When CuPt-ordered InAlP$_{2}$ (R3m, No. 160) (+2% axial strain in the [0001] direction) is calculated with PBEsol on HSE06 bands + SOC (remark: doubtful), the 300 K mobility of holes in the loading direction is 52.99 cm² V⁻¹ s⁻¹.

When 2H-SiC is calculated with PBEsol on HSE06 bands + SOC, the 300 K mobility of holes in the loading direction is 126.3 cm² V⁻¹ s⁻¹ and the μ$_{p}$ (⊥ stress, avg., 300 K) is 148.3 cm² V⁻¹ s⁻¹. In experiments on SiC (phase not stated), the hole mobility is 115 cm²/(V s).

We ran PBEsol on HSE06 bands + SOC on GaAl$_{2}$P$_{3}$ (P3m1, No. 156) (-2.4% axial strain in the [0001] direction) (remark: doubtful) and found that its 300 K mobility of holes in the loading direction is 656.4 cm² V⁻¹ s⁻¹ and its μ$_{p}$ (⊥ stress, avg., 300 K) is 123.0 cm² V⁻¹ s⁻¹.